Simulation summary

With r²SCAN+D3(BJ), we obtain for ordered Si<sub>0.5</sub>Ge<sub>0.5</sub>S (C2) a volume per atom of 24.7 Å3/atom.

With r2SCAN, we obtain for Al substituting for Pt (site 2 of 2) in HfPt3S8 (C2/m) (1 in 9) (remark: doubtful: it includes the strain energy of another functional's geometry) a substitution energy of -1.27 eV.